| formula | space group | system | method | result |
|---|---|---|---|---|
| scandium monosilicide (ScSi) | #62 | (110) surface | r²SCAN | surface energy 1.4 J/m² |
| thallium aluminum antimonide (Tl7AlSb8) | #216 | - | r2SCAN+rVV10 | density 7.07 g/cm³; energy above competing phases 145 meV/atom; cohesive energy 2.57 eV/atom; states at Fermi level 0.04 per eV per atom |